When a Zn atom (bonded to 4 O; 3.43 Å from the defect) at an O vacancy (charge 0; the missing O was bonded to 1 In, 1 Ga and 1 Zn; nearest metals Zn at 1.4 Å, Ga at 1.7 Å, In at 1.9 Å, Zn at 2.8 Å and Zn at 3.4 Å) in low-density amorphous InGaZnO<sub>4</sub> (5.53 g/cm³) is calculated with LAK on r2SCAN geometries (remark: such values missed their lab check; a learned potential made the glass; the sign means little, as η is near 1), the ⁶⁷Zn C_Q is 21.6 MHz.